Calculated properties

Calculations on Gd3MnB7 in Cmcm with r2SCAN yield a 2p-projected electron count per B site in the occupied bands of 2.4 and an EF-referenced center of mass of the occupied B 2p partial DOS of -3.88 eV. Calculations on Rb3Bi2Cl9 in P321 with r²SCAN+rVV10 yield an energy above the convex hull of 34 meV atom⁻¹, an E_coh per atom of 3.11 eV atom⁻¹, a theoretical density of 3.66 g/cm^3 and a SOC-corrected formation energy of -1.664 eV atom⁻¹. With r2SCAN, we obtain for TbNiIn in P-62m a cell volume per atom of 20 Å³/atom. With r2SCAN, we obtain for Te2O5 in P21 an effective mass of electrons of 1.20 m_0. With r²SCAN+rVV10, we obtain for Ag(C4H4N2)(NO2) in C2/c a bulk modulus B of 23 GPa. Calculations on Ca4MgAl3 in Pbcm with r2SCAN yield a 44 component of the elastic stiffness tensor in Voigt notation of 26.8 GPa, a 55 component of the elastic stiffness tensor in Voigt notation of 20.9 GPa and a 66 component of the elastic stiffness tensor in Voigt notation of 36.2 GPa. With r2SCAN, we obtain for LaRhGa in P4/nmm a 5d-projected electron count per La site in the occupied bands of 2.1, an EF-referenced center of mass of the occupied La 5d partial DOS of -1.96 eV, a 4f-projected electron count per La site in the occupied bands of 0.2, an EF-referenced center of mass of the occupied La 4f partial DOS of -1.77 eV, a 4d-projected electron count per Rh site in the occupied bands of 8.3 and an EF-referenced center of mass of the occupied Rh 4d partial DOS of -2.65 eV. Calculations on FeIrP in F-43m with r2SCAN yield a free-carrier plasma frequency of 4.15 eV, a √⟨v_F²⟩ of 4.09 ×10⁵ m/s and an interconnect figure of merit ρλ of 12.2 ×10⁻¹⁶ Ω m². Calculations on La6MgIn5 in Cmmm with r2SCAN yield a La–In nearest-neighbor distance of 3.36 Å and a La–Mg nearest-neighbor distance of 3.45 Å. Calculations on Ge2VO6 in C2/c with r²SCAN+U yield an average Bader volume of Ge of 7.4 Å³, an average Bader volume of V of 7.2 Å³ and an average Bader volume of O of 15.1 Å³. Calculations on YAlO3 in Pmc2_1 with r2SCAN yield a mean Bader charge on yttrium atoms of 2.23 e, a mean Bader charge on aluminum atoms of 2.58 e and a mean Bader charge on oxygen atoms of -1.60 e. Calculations on Cd4OF6 in P4_2/nmc with r2SCAN yield a bulk modulus B of 106 GPa. Calculations on AgNiF3 in R-3 with r²SCAN+U yield a Ni–F nearest-neighbor distance of 2.00 Å and an Ag–F nearest-neighbor distance of 2.38 Å. With r2SCAN, we obtain for K3TcO4 in Pmn2_1 a Tc–O nearest-neighbor distance of 1.80 Å and a K–O nearest-neighbor distance of 2.58 Å. With r2SCAN, we obtain for Zr3Au4Ge2 in P-62m a free-carrier plasma energy without interband screening of 2.35 eV, a minimum Drude plasma frequency over polarization directions of 2.17 eV, a first (lowest) plasmon energy of 13.38 eV, a percentage of solar radiation absorbed by an opaque slab of 49 %, a T_lum (film thickness 10 nm) of 18 % and a spectral width of the hyperbolic regime of 0.00 eV. With r2SCAN, we obtain for LiAcHf2N4 in Cmcm an average Bader volume of Li of 2.4 Å³, an average Bader volume of Ac of 20.2 Å³, an average Bader volume of Hf of 10.9 Å³ and an average Bader volume of N of 14.4 Å³. With r2SCAN, we obtain for V5Mo2Ir in I4/mmm a 3d-projected electron count per V site in the occupied bands of 3.9, an EF-referenced center of mass of the occupied V 3d partial DOS of -1.86 eV, a 4d-projected electron count per Mo site in the occupied bands of 5.4, an EF-referenced center of mass of the occupied Mo 4d partial DOS of -2.44 eV, a 5d-projected electron count per Ir site in the occupied bands of 7.8 and an EF-referenced center of mass of the occupied Ir 5d partial DOS of -4.11 eV. Calculations on BaAg6F12 in R-3m with r2SCAN yield an energy separation to the next valence band of the same spin of 0.25 eV. With r2SCAN, we obtain for Sr2Pt3GaSn4 in P-4m2 a mean Bader charge on strontium atoms of 1.43 e, a mean Bader charge on platinum atoms of -1.38 e, a mean Bader charge on gallium atoms of -0.09 e and a mean Bader charge on tin atoms of 0.34 e. With r2SCAN, we obtain for TaV2Fe3 in P4/mmm a free-carrier plasma frequency of 4.32 eV, a √⟨v_F²⟩ of 3.68 ×10⁵ m/s, an interconnect figure of merit ρλ of 10.4 ×10⁻¹⁶ Ω m², a lowest free-carrier plasma energy of 3.06 eV, a maximum plasma frequency of 4.83 eV and a resistivity scaling figure of merit ρλ for the best axis of 8.51 ×10⁻¹⁶ Ω m². With r2SCAN, we obtain for La2AgS4 in P2_1/c a conduction-band density-of-states effective mass of 3.1 m_0, a conduction-band effective DOS at 300 K of 1.4e+20 cm^-3, a spacing of the two lowest CBs of 0.00 eV, a hole effective mass of 2.2 m_0, a hole DOS mass mdh of 5.0 m_0 and a hole effective density of states (Nv) at 300 K of 2.8e+20 cm^-3. Calculations on C15H10O2 in P-1 with r²SCAN+rVV10 yield a formation energy per atom of -0.1 eV atom⁻¹. With r2SCAN, we obtain for Cs2Rb2RhO4 in C2/m a Cs-site Vzz of -14.6 ×10²¹ V/m², a ηQ(Cs) of 0.56, a magnitude of the Cs quadrupole coupling constant of 1.21 MHz, a highest zero-field quadrupole resonance frequency of the Cs nuclei of 0.252 MHz, a Rb-site Vzz of 8.50 ×10²¹ V/m² and a ηQ(Rb) of 0.29. With r²SCAN+U, we obtain for K2Mn(SO4)2·2H2O in P-1 a G-modulus of 16.9 GPa, an E-modulus of 43.9 GPa, a Poisson's ratio of 0.30, a theoretical density of 2.66 g/cm^3, an inverse volume compressibility of 35.2 GPa and a universal anisotropy index (5G_V/GR + KV/KR − 6) of 1.1.